Simulation summary

ordered Ga₀.₅Al₀.₅N (101̄0) (#156), top layer GaN, then AlN, from the bulk band edges by HSE06 → electron affinity 2.24 eV
CuInGeSe₄ (#82), Al-on-Ge substitution (AlGe), at the allowed chemical potentials that minimize its formation energy by r²SCAN+rVV10 with HSE06 band edges → formation energy with Fermi level at valence band top (charge 0) 0.88 eV, formation energy with Fermi level at valence band top (charge -1) 0.95 eV
defect zincblende Si₃P₄ (100), top layer half a layer of Si, then 2 P by r2SCAN → outer atoms move out from slab middle (Si) -0.21 Å
gamma-BaP₂O₆, neutral vacancy on the Ba sublattice (VBa), Ba-rich by r2SCAN → formation energy 12.97 eV